First-principles data

pristine Al(111), surface Al atom (bonded to 6 Al, and to Cl of the adsorbate; 0.4 Å above the adsorbate-free surface's top heavy atom) beside intact adsorbed MoO2Cl2, surface coverage 0.91 nm⁻² | r2SCAN+rVV10 (remark: partly dissociated, with a bond stretched by over 18%; at best metastable, as a reacted form is lower) | smallest bonded Al–Al distance: 2.81 Å | longest Al-Al bond distance: 2.91 Å | Al–Cl bond length to the adsorbate: 2.39 Å